Pb$_{4}$SnSe$_{5}$ (I4/mmm), indium substituting for lead (site 1 of 2), doped with 12.5% indium
functional: GGA-PBEsol
lattice constant a: 4.270 Å
length of lattice vector c: 30.32 Å
average distance from the dopant site to its 6 nearest neighbors: 2.991 Å
per-atom volume change ΔV/V$_{0}$: -1.207 %

fcc aluminum (001) surface, 6.0 Å thick film
functional: GGA-PBEsol
average distance from each atom to its closest neighbor: 2.837 Å
z$_{max}$ − z$_{min}$ of the slab's atomic positions: 4.200 Å
shortest interatomic distance: 2.837 Å

ordered AlTe$_{0.5}$Se$_{0.5}$, two-dimensional crystal
functional: PBE0@PBE
remark: doubtful
electron affinity χ: 3.07 eV

Ti2GeSi3 (P2/c)
functional: GGA-PBEsol
near-Fermi-level density of states (DOS, window half-width ≈ 0.4 eV): 0.355 states/eV per atom

orthorhombic cadmium orthostannate (010) surface, 10.0 Å thick film
functional: DFT-LDA
remark: doubtful: it includes the strain energy of another functional's geometry
surface energy σ: 1.09 J/m^2

YScSi$_{2}$O$_{7}$ (C2), aluminum substituting for silicon, on 1 of 6 sublattice sites
functional: r2SCAN+D3(BJ)-ATM
cell spin magnetic moment: 1 μ_B
maximum site-projected spin moment: 0.541 μ_B

CuAl3 (P-3m1), (10-10) surface, 4.8 Å film
functional: PBE+D3(BJ)
remark: doubtful: the k-mesh, or the interpolation on it, may be too coarse
near-Fermi-level density of states (DOS, window half-width ≈ 0.2 eV): 0.198 states/eV per atom

ordered Ge$_{0.125}$Si$_{0.875}$ (P-43m), gallium substituting for germanium, doped with 25% gallium
functional: GGA-PBE
lattice constant a: 5.502 Å
average distance from the dopant site to its 4 nearest neighbors: 2.403 Å
per-atom volume change ΔV/V$_{0}$: 0.036 %

AgCuAl$_{2}$ (P4mm)
functional: GGA-PBEsol
lattice constant a: 2.801 Å
length of lattice vector c: 7.575 Å
mass per unit volume: 6.297 g/cm³
average distance from each atom to its closest neighbor: 2.663 Å
shortest interatomic distance: 2.550 Å

Hf2SiGeO8 (Immm)
functional: GGA-PBE
remark: doubtful: the cell and its end members may not have kept one structure
ΔE$_{mix}$ vs. Cmmm HfSiO$_{4}$ and Cmmm HfGeO$_{4}$: 0.468 meV per atom

BeTa3Ga (C2/m), Sn substituting for Ga, 1 in 6
functional: MACE-MPA-0 (machine-learned potential)
substitution energy E$_{sub}$: 1.27 eV

ordered MgSn$_{0.5}$Si$_{0.5}$N$_{2}$ (Pc)
functional: GGA-PBEsol
bulk modulus K: 148 GPa